Computed values

We ran AM05 on Nb$_{3}$Na$_{2}$KO$_{9}$ (P3m1, No. 156) (remark: doubtful: it includes the strain energy of another functional's geometry) and found that its energy relative to the composition-weighted average of KNbO$_{3}$ and NaNbO$_{3}$ in their R3m forms is 1.636 meV per atom.